Simulation summary

1. free-standing monolayer 1T-HfSe2: r²SCAN+rVV10 with spin–orbit coupling calculated band gap 0.78 eV
2. the reaction Mo(PhMe)2* → Mo(cyclo[C(CH2)CHCHCHCHCH])(PhMe)* + H* on Mo(110): r²SCAN+rVV10//rev-vdW-DF2 (remark: this method puts whole depositions too far uphill) reaction energy (each species adsorbed separately) -3.96 eV
3. HfCl$_4$/α-quartz SiO$_2$(0001), geminal silanol density 9.7 nm⁻², associative (non-dissociative) adsorption at 0.70 nm⁻²: r²SCAN+rVV10 shortest bond from adsorbate Hf to surface O 2.29 Å, shortest hydrogen bond (O-H···Cl, from the surface's H to the acceptor) 2.42 Å, largest change in Hf-Cl bond length on adsorption 0.136 Å
4. amorphous In-Ga oxide (In:Ga = 1:2), O atom (neighbours Ga at 1.83 Å (which has 4 O), Ga at 1.89 Å (3 O), Ga at 1.92 Å (5 O); 3.07 Å from the defect) at an O vacancy (charge +1; the missing O was bonded to 1 In and 3 Ga; nearest metals Ga at 1.8 Å, Ga at 1.8 Å, Ga at 2.3 Å, In at 2.8 Å and Ga at 3.1 Å): LAK on r²SCAN geometries (remark: a learned potential made the glass; this form is never the stable one in HSE06) net s spin on the atom (in its PAW sphere) 0.005 electrons, net p spin on the atom (in its PAW sphere) 0.044 electrons
5. 3.7 HF per nm² adsorbed on hydroxylated wurtzite ZnO(0001) with 5.6 bridging OH per nm², reaction HF(g) → HF(surface, split or whole), 1.08 nm² slab cell: r²SCAN+rVV10 (remark: not checked against measurements; a rebuilt layer, which a real surface needn't reach; the polar slab has an unscreened field) mean reaction energy (from zero up to this coverage) -1.71 eV, mean reaction energy (from 1.9 per nm² up to this coverage) -1.62 eV
6. additional rhodium atom in the amorphous Si$_3$N$_4$ matrix, q = +2, midgap Fermi level, mean over the most stable site in each supercell: r²SCAN+rVV10 on r²SCAN geometries (remark: not checked against measurements; a learned potential made the glass; the guest binds to a flaw of the glass in some cells) solution energy (against bulk Rh) 3.49 eV, solution energy (against a free Rh atom) -2.29 eV
7. TiSi$_2$ (Fddd), bound S–vacancy pair, with the vacancy on the Si site,: PBEsol on rescaled r²SCAN geometries (remark: not checked against measurements) log10 of the vacancies per host atom needed to trap half of the S (100 °C) -73.9, log10 of the vacancies per host atom needed to trap half of the S (400 °C) -41.0, log10 of the vacancies per host atom needed to trap half of the S (800 °C) -25.8
8. Co(iPr-amd)2 adsorbed on Al/Co-terminated CoAl(110), iPr-amd: N,N'-diisopropylacetamidinate: rev-vdW-DF2 (remark: this method missed its lab check on binding energies; the program warned about an electronic state) harmonic free energy of adsorption at 10 Pa (200 °C) -1.10 eV, harmonic free energy of adsorption at 10 Pa (300 °C) -0.74 eV, harmonic free energy of adsorption at 10 Pa (400 °C) -0.39 eV
9. polar orthorhombic (Pca21) ZrO2 with La on 12.5% of the cation sites and compensating vacancies on 3.12% of the O sites, stress-free, one quasi-random Zr28La4O62 cell: PBEsol (remark: not checked against measurements; the polar phase is strongly distorted) Hill bulk modulus 187 GPa, Hill shear modulus 78 GPa
10. RhH(PF$_3$)(ads) → Rh(PF$_3$)(ads) + H(ads) on RhAl(110) with mixed Al/Rh termination: rev-vdW-DF2 (remark: this method missed its lab check) activation barrier from the adsorbed reactant 0.28 eV
11. Al (Fm$\bar{3}$m), cleavage fracture on a (111) plane decorated with Pt_Al substitutional defects, platinum sheet concentration 3.63/nm², equivalent to 1 in every 4 primitive planar cells, neutral supercell, split at an interlayer distance of 2.30 Å: r²SCAN+rVV10 on r²SCAN geometries (remark: the same calculation in r2SCAN missed its lab check) change in the relaxed work of separation per Pt atom (its segregation energy from the crystal to the new surface, negative if it embrittles) 0.03 eV, relative change in the relaxed work of separation (from the pure crystal's) 0.7 %
12. neutral Fe atom interacting with a neutral As atom in vacuum, zero of energy at infinitely separated atoms, lowest electronic state obtained: scalar-relativistic r²SCAN (remark: not checked against measurements) interaction energy (0.25 Å apart) 8972.4 eV, interaction energy (0.3 Å apart) 5854.7 eV, interaction energy (0.35 Å apart) 4011.7 eV, interaction energy (0.4 Å apart) 2705.5 eV, interaction energy (0.45 Å apart) 1877.6 eV, interaction energy (0.5 Å apart) 1346.3 eV
13. HfO$_2$ (Pca2$_1$), Si substitutional on Hf, charge -1, spin 1/2, about C1 symmetry, nucleus: Si with 3 O at 1.68 to 1.71 Å, part of the defect and with the most spin: r²SCAN on HSE06 geometries (remark: the electron may be partly the host's own; the isotropic part lacks core polarization) isotropic ²⁹Si hyperfine coupling a -1763 MHz, axial ²⁹Si hyperfine coupling b (A∥ = a + 2b) -57.5 MHz
14. bare Pt(111) slab, reaction Hf(NMe2)4 → C8H23HfN4* + H* (by C-H scission; Hf(NMe2)4 = tetrakis(dimethylamido)hafnium) at a full inhibitor layer of aniline (bound by aniline → aniline*; 1.8 per nm²), less one molecule per cell,, in-plane cell area 1.67 nm²: r²SCAN+rVV10 Bader charge of the reacting C atom at the transition state 0.58 e, Bader charge of the reacting H atom at the transition state -0.02 e
15. bare Rh(111), Si atom (bonded to N and 3 C; one of 2 alike) of intact adsorbed SiMe3(NHSiMe3), coverage 1.01 per nm²: RPBE ΔSCF on r²SCAN+rVV10 geometries (remark: its lab check passed, but had no case like this; at best metastable, as a reacted form is lower) core-level Si 2p3/2 binding energy (from the Fermi level, calibrated to one measured line) 100.25 eV
16. gas-phase dissociative electron attachment e⁻ + AlMe(dmae) → Al(dmae) + CH3⁻, dmae: 2-dimethylaminoethoxo: r²SCAN-D4//ωB97X-D3(BJ) (remark: not checked against measurements) thermochemical threshold energy at 0 K 2.04 eV
17. a shorted capacitor of polar (Pca21) ZrO2 (111) between Ru(0001) electrodes, 6 cation planes thick, hcp Ru strained to fit the film, abrupt single-domain model, polarization counted from cubic fluorite: r²SCAN+rVV10 (remark: not checked against measurements) out-of-plane polarization in the film's middle as a share of the bulk's 112 %
18. InGaZnO$_4$ (amorphous, low density, 4.75 g/cm³), In atom (bonded to 5 O at 2.06 to 2.22 Å), defect-free quenched configuration #5: LAK on r²SCAN geometries (remark: such values missed their lab check, which had only other elements; a learned potential made the glass) quadrupole coupling C_Q of ¹¹⁵In -173 MHz
19. N vacancy near the interface of Si$_3$N$_4$ on polar Al$_{0.25}$Ga$_{0.75}$N surfaces, 3.9 Å into the Al0.25Ga0.75N from interface 1, the metal face, (0001), of Al0.25Ga0.75N against Si3N4, total charge +2, reaction: H in the N vacancy → the vacancy + H on a nearby anion: r²SCAN + transition-state theory with a kT/h prefactor (remark: one path at one site in one model; the products have a lower arrangement; not checked against measurements) log10 of the zero-point-corrected reverse rate per second (at 125 °C) 5.4, log10 of the zero-point-corrected reverse rate per second (at 400 °C) 8.7
20. 4H-SiC (P6$_3$mc), O in an interstitial position, 4H polytype, charge +1, spin 1/2, about Cs symmetry, nucleus: C with 4 Si at 1.86 to 1.93 Å, 3.07 Å from the atom with the most spin, mean of 2 alike: PBEsol on HSE06 geometries isotropic ¹³C hyperfine coupling a 6.33 MHz, axial ¹³C hyperfine coupling b (A∥ = a + 2b) 1.99 MHz, net spin on the atom (in its Voronoi cell) 0.018 electrons
21. isolated Ru atom on Cl–Si(111) with one Cl bonded to every outermost Si atom: r²SCAN+rVV10 (remark: this method missed its lab check on metal adatoms; one such structure, met by chance) adsorption energy from the free atom, once it has entered or rearranged the surface -4.774 eV
22. gaseous ReO2(NMe2), name: (dimethylamido)dioxorhenium: ωB97M-V//ωB97X-D3(BJ) Re 5d share of the orbital emptied by vertical ionization 64 %, Re 6s share of the orbital emptied by vertical ionization 28 %, O 2p share of the orbital emptied by vertical ionization 7 %, root-mean-square radius of the orbital emptied by vertical ionization 1.4 Å
23. YNi$_2$B$_2$C (I4/mmm): r2SCAN lattice constant a 3.518 Å, lattice constant c 10.409 Å [experimental value: a = 3.526 Å (298 K)]
24. polar orthorhombic (Pca21) Hf0.5Zr0.5O2 with Nb on 6.25% of the cation sites and N on 3.12% of the anion sites, stress-free, one quasi-random Hf15Zr15Nb2O62N2 cell: HSE06 mean static permittivity (at fixed strain) 24.2, static permittivity along the long axis a (at fixed strain) 20.0, static permittivity along b (at fixed strain) 26.2, static permittivity along the polar axis c (at fixed strain) 26.3
25. the gas-phase dissociative ionization e⁻ + TiOBr → TiBr⁺ + O + 2 e⁻: ωB97M-V//ωB97X-D3(BJ) (remark: not checked against measurements; unsure, as CCSD(T) disagrees) thermochemical threshold energy at 0 K 13.81 eV
26. Ta2Si (I4/mcm), Si vacancy: LAK + defect scattering theory (remark: not checked against measurements; spin-orbit coupling would change it) residual resistivity in the dilute limit (averaged over directions) 29.5 μΩ cm per at.%
27. HI adsorbed on bare α-Al2O3(0001), coverage 0.73 per nm², intact: RPBE-D3//r²SCAN+rVV10 (remark: not checked against measurements; at best metastable, as a reacted form is lower in r2SCAN+rVV10) adsorption energy (negative if bound) -0.50 eV
28. heavily aluminum-doped germanium (Fd-3m, 3.12% of sites substituted, 1.4×10²¹ cm⁻³), neutral dopants arranged periodically, fixed undoped r2SCAN cell, without spin-orbit interaction, E$_c$ evaluated at L: r2SCAN (remark: not checked against measurements) shift on doping of the lowest level into which the conduction band edge splits 0.057 eV, spectral weight of the lowest level into which the conduction band edge splits 74 %, shift on doping of the second-lowest level into which the conduction band edge splits 0.409 eV, spectral weight of the second-lowest level into which the conduction band edge splits 20 %
29. gas-phase reaction LaCl3(C2H4) → LaCl3 + C2H4: a collision-limit estimate on ωB97M-V//PBE0-D3(BJ) (remark: not checked against measurements) log10 of an upper bound on the high-pressure rate constant in s⁻¹ (200 °C) 9.2, log10 of an upper bound on the high-pressure rate constant in s⁻¹ (300 °C) 10.4, log10 of an upper bound on the high-pressure rate constant in s⁻¹ (400 °C) 11.2
30. the reaction SiClI3* → SiI3* + Cl* on Si-terminated TiSi(210) (axes b < c < a): rev-vdW-DF2 (remark: not checked against measurements; an adsorbate has partly split) reaction energy (each species adsorbed separately) -0.62 eV
31. a shorted capacitor of wurtzite AlN (0001) between Ir(001) electrodes, 8 cation planes thick, fcc Ir strained to fit the film, abrupt single-domain model: r²SCAN+rVV10 (remark: the same calculation in HSE06 missed its lab check) electron barrier (interface that the polarization points away from) 3.12 eV, electron barrier (interface that the polarization points toward) 3.67 eV, hole barrier (interface that the polarization points away from) 1.83 eV, hole barrier (interface that the polarization points toward) 1.28 eV
32. SiI3CH3 adsorbed on Cu(111): RPBE//rev-vdW-DF2 (remark: the same calculation in rev-vdW-DF2 missed its lab check) adsorption energy (negative if bound) 0.64 eV, formation energy (against CH4(g), SiH4(g), HI(g) and H2(g)) -0.95 eV